Calculated properties

HSE06-D3(BJ)//r2SCAN+rVV10 with a CCSD(T) cluster correction predicts that the etch step (*O)2SiF2 + NH3(g) → (*O)SiF2(NH2) + *OH (NH3 breaking the Si-O back bond) on α-quartz SiO2(0001) with 9.7 geminal silanols per nm² (1.44 nm² cell) (remark: r2SCAN+rVV10 missed its lab check on barriers; a higher saddle may lie on the way) has an activation energy from the adsorbed state of 1.86 eV, an energy of the transition state with respect to the infinitely separated reactants of 1.08 eV and an energy barrier for the reverse reaction of 0.41 eV.

ωB97M-V//ωB97X-D3(BJ) gives gaseous Ni(allyl)⁺ (singlet, cation of: (allyl)nickel) a relative electronic energy of the triplet (singlet = 0) of 0.46 eV.

HSE gives Fe-doped wurtzite AlN with Fe on 4.17% of cation sites (single-domain, fully relaxed Al46Fe2N48 supercell, one special quasi-random structure) (remark: not checked against measurements) a piezoelectric constant e33 of 1.50 C/m2, a piezoelectric constant e31 of -0.59 C/m2, a piezoelectric constant e15 of -0.31 C/m2 and an e31,f of -1.04 C/m2.

RPBE ΔSCF on r2SCAN+rVV10 geometries predicts that a Br atom (in BBr2; bonded to B, and to Cu of the surface) of reacted BBr3 (split into BBr2 (on Cu) and Br (on Cu)) on clean Cu(111) (surface coverage 1.14 nm⁻²) (remark: its lab check passed, but had no case like this; other products may be lower) has a Br 3d5/2 BE (vs. E_F, one-point calibration to experiment) of 69.32 eV.